[r²SCAN] TiAg₂Li₂S₄ (I4̄2m): nearest neighbours (Ti–S) = 2.29 Å, nearest neighbours (Li–S) = 2.49 Å, nearest neighbours (Ag–S) = 2.54 Å
[r²SCAN+U] PuCdAgO₅ (C2/c): nearest neighbours (Pu–O) = 1.78 Å, nearest neighbours (Cd–O) = 2.15 Å, nearest neighbours (Ag–O) = 2.18 Å
[r²SCAN] AlMg₃La₂ (R3̄m): nearest neighbours (Mg–Mg) = 2.99 Å, nearest neighbours (Mg–Al) = 3.09 Å, nearest neighbours (La–Al) = 3.49 Å
[r²SCAN] Na₆O₅AsCl (F4̄3m): nearest neighbours (As–O) = 1.70 Å, nearest neighbours (Na–O) = 2.23 Å, nearest neighbours (Na–Cl) = 3.36 Å